Task: estimate the r²SCAN+rVV10 result for a surface O atom (bonded to H and Si, and to Zr of the adsorbate; donating an H bond to O; level with the adsorbate-free surface's top heavy atom) beside intact adsorbed ZrCl4 on α-quartz SiO2(10-10) with 7.6 vicinal silanols per nm² (coverage 0.76 per nm²).
Answer: bond length O-H 1.01 Å, bond length O-Si 1.65 Å, bond length O-Zr (to the adsorbate) 2.33 Å and hydrogen-bond length from H to its acceptor (donated to O) 1.56 Å